Computed values

Calculations on the point defect Asᵢ× in ordered Ga₀.₂₅Al₀.₇₅As (Cm) (32-atom simulation cell) with r²SCAN+D4 yield a net spin moment of the cell of 1 μB and a largest spin moment on one atom of 0.316 μB. With r2SCAN, we obtain for the point defect Mn_Cd in chalcopyrite SnCdAs₂ (on 1 of 8 sublattice sites) a net spin moment of the cell of 5 μB and a largest spin moment on one atom of 4.352 μB. Calculations on Ti substituting for Co in B20 CoSi (P213) (1 in 16) with LAK (remark: doubtful: the moment doesn't fit the electron count, so bands are partly filled on this k-mesh) yield a net spin moment of the cell of 4.446 μB and a largest spin moment on one atom of 0.754 μB. Calculations on the point defect Pt_Si (site 1 of 2) in SiO₂ (P2₁2₁2₁) (12.5% Pt substitution) with PBEsol yield a net spin moment of the cell of 2 μB and a largest spin moment on one atom of 0.746 μB. With HSE03, we obtain for the point defect Vac_S× (site 6 of 8) in TaMo₂VS₈ (P3m1) (36-atom simulation cell) (remark: doubtful) a net spin moment of the cell of 5.28 μB. Calculations on Bi substituting for Fe in FeIn2Se4 (I-4) (1 in 5) with r²SCAN+rVV10 yield a net spin moment of the cell of 15 μB and a largest spin moment on one atom of 3.337 μB. Calculations on the point defect Hᵢ× in α-Mn₂O₃ (Ia3̄) (40-atom simulation cell) with WC+U yield a net spin moment of the cell of 63 μB and a largest spin moment on one atom of 3.662 μB. With r²SCAN+D3(BJ), we obtain for the point defect V_Hf× in HfSe₅ (Cmcm) (36-atom simulation cell) (remark: doubtful: the moment doesn't fit the electron count, so bands are partly filled on this k-mesh) a net spin moment of the cell of 1 μB and a largest spin moment on one atom of 0.151 μB. With r2SCAN, we obtain for a neutral K vacancy (14-fold site) in K2Li2SSe (P4mm) (24-atom cell) (remark: doubtful) a net spin moment of the cell of 0.943 μB. Calculations on the point defect Pt_Y (site 2 of 4) in Y₄Ba₃O₉ (R3) (on 1 of 8 sublattice sites) with r2SCAN yield a net spin moment of the cell of 1 μB and a largest spin moment on one atom of 0.467 μB. With PBEsol+D3, we obtain for the point defect I_Se (site 3 of 3) in MgSe (R3m) (on 1 of 12 sublattice sites) (remark: doubtful: the moment doesn't fit the electron count, so bands are partly filled on this k-mesh) a net spin moment of the cell of 0.778 μB and a largest spin moment on one atom of 0.019 μB. With PBEsol, we obtain for Sr substituting for Ca in CaMnF6 (P312) (1 in 6) a net spin moment of the cell of 18 μB and a largest spin moment on one atom of 2.477 μB. Calculations on a neutral Ba vacancy in NaBa3SbO6 (R-3c) (44-atom cell) with r2SCAN yield a net spin moment of the cell of 2 μB and a largest spin moment on one atom of 0.165 μB. Calculations on Cd substituting for Ga (site 2 of 3) in Ga3Al3AsSb5 (P3m1) (1 in 12) with PBEsol (remark: doubtful: the moment doesn't fit the electron count, so bands are partly filled on this k-mesh) yield a net spin moment of the cell of 0.506 μB and a largest spin moment on one atom of 0.042 μB. With AK13, we obtain for the point defect N_O (site 1 of 2) in SnMn₂MgO₆ (R3) (on 1 of 24 sublattice sites) a net spin moment of the cell of 31 μB and a largest spin moment on one atom of 4.379 μB. With r2SCAN, we obtain for the point defect Pd_Li in MoLiRbO₄ (Cc) (on 1 of 4 sublattice sites) a net spin moment of the cell of 1 μB and a largest spin moment on one atom of 0.641 μB.